We ran r²SCAN on YMgPdSn (F-43m) and found that its density is 6.55 g/cm³, its cohesive energy is 3.93 eV/atom and its states at Fermi level is 0.345 per eV per atom.

When PdAs (P6_3/mmc) is calculated with r2SCAN+rVV10, the density is 8.74 g/cm³, the energy above competing phases is 74 meV/atom, the cohesive energy is 4.05 eV/atom and the states at Fermi level is 0.42 per eV per atom.

We ran r²SCAN on Y3AsS2 (I4/mmm) and found that its density is 5.03 g/cm³, its energy above competing phases is 9 meV/atom and its states at Fermi level is 0.32 per eV per atom.

When gold dioxide (P4_2/mnm) is calculated with GGA-PBEsol, the density is 10.81 g/cm³ and the states at Fermi level is 0.29 per eV per atom.

We ran r²SCAN on RbInO2 (I-42d) and found that its density is 5.01 g/cm³ and its cohesive energy is 3.89 eV/atom.

When stibiotantalite (TaSbO4) is calculated with r²SCAN, the density is 7.49 g/cm³, the energy above competing phases is -35 meV/atom and the cohesive energy is 6.07 eV/atom. Measurements on it find a density of 7.5 g/cm³ (stibiotantalite).

We ran r²SCAN on HgV2O6 (C2/m) and found that its density is 5.53 g/cm³, its energy above competing phases is -15 meV/atom and its cohesive energy is 5.04 eV/atom.

When GaAl2 (R-3m) is calculated with r²SCAN, the density is 4.13 g/cm³, the energy above competing phases is 32 meV/atom and the states at Fermi level is 0.40 per eV per atom.

We ran r2SCAN+rVV10 on InGa2Se3 (Cmcm) and found that its density is 5.19 g/cm³, its energy above competing phases is 12 meV/atom and its cohesive energy is 3.46 eV/atom.

When Ta2TcMn (Fm-3m) is calculated with r²SCAN, the density is 14.16 g/cm³, the energy above competing phases is 33 meV/atom, the cohesive energy is 6.67 eV/atom and the states at Fermi level is 0.26 per eV per atom.

When Ta3W2Rh3Si4 (Pm) is calculated with r²SCAN, the density is 12.60 g/cm³, the cohesive energy is 6.85 eV/atom and the states at Fermi level is 0.329 per eV per atom.

We ran r²SCAN on LuCo3B2 (P6/mmm) and found that its density is 9.90 g/cm³, its energy above competing phases is 7 meV/atom, its cohesive energy is 5.59 eV/atom and its states at Fermi level is 0.35 per eV per atom.

When Li4SrP2 (R-3m) is calculated with r²SCAN, the density is 2.36 g/cm³, the energy above competing phases is -13 meV/atom and the cohesive energy is 3.09 eV/atom.

When K3BP2 (C2/c) is calculated with r2SCAN+rVV10, the density is 1.86 g/cm³ and the cohesive energy is 3.24 eV/atom. In experiments on K3BP2 (monoclinic), the density is 1.802 g/cm³ (single crystal, X-ray density).

We ran r2SCAN+rVV10 on NbS2ICl (P-1) and found that its density is 4.21 g/cm³, its energy above competing phases is 6 meV/atom and its cohesive energy is 4.16 eV/atom.

When thortveitite-type cadmium pyrovanadate is calculated with r²SCAN, the density is 4.71 g/cm³, the energy above competing phases is -41 meV/atom and the cohesive energy is 5.02 eV/atom.